Formula, System, Method, Remark, "Lower-bound log₁₀ uptake-rate ratio, TiN(100)/Si₃N₄, at 150 °C", "Lower-bound log₁₀ uptake-rate ratio, TiN(100)/Si₃N₄, at 250 °C", "Lower-bound log₁₀ uptake-rate ratio, TiN(100)/Si₃N₄, at 350 °C", "Upper estimate of the log10 relative uptake rate, TiN (100) versus Si₃N₄, at 150 °C", "Upper estimate of the log10 relative uptake rate, TiN (100) versus Si₃N₄, at 250 °C", "Upper estimate of the log10 relative uptake rate, TiN (100) versus Si₃N₄, at 350 °C"
bare TiN(100) substrate compared with an amorphous Si₃N₄ substrate exposing 4.3 NH₂ and 4.3 NH sites per nm², "initial uptake of (benzene)(1,3-cyclohexadiene)ruthenium after the inhibitor butanethiol (100 Pa; a full layer wherever it stays), gas-phase precursor at a pressure of 10 Pa", transition-state theory on rev-vdW-DF2//r2SCAN+rVV10 (no better than guessing on published processes), "this method missed its lab check on sticking probabilities; first steps on ideal surfaces, not a film's selectivity; one patch of a glass that a learned potential made; the limits are for a further step that takes 1 s or no time; the slab has a lower form; this approach missed its lab check on selectivity; uptake on Si3N4 may be too low; uptake on TiN(100) may be too low", -55.8, -45.2, -38.0, -50.0, -37.7, -30.5